{"compound": "α-cristobalite SiO2(101) with 4.9 single silanols per nm²", "system": "O atom (in GeH3O3; bonded to H and O; accepting an H bond from O, donating an H bond to O) of the adsorbed product of the step O-GeH3* + O3 → O-GeH2(OOOH)* (earlier: Ge2H6 binds at O-H and loses GeH3 as GeH4; GeH3 = germyl), coverage 0.61 per nm²", "method": "HSE06 ΔSCF on r2SCAN+rVV10 geometries", "remark": "its lab check passed, but had no case like this; the product may have lower forms", "O 1s binding energy (referenced to the vacuum level of the adsorbate-free surface, calibrated to one measured line) [eV]": 539.57, "O 1s chemical shift referenced to the substrate's own O 1s line [eV]": 1.62}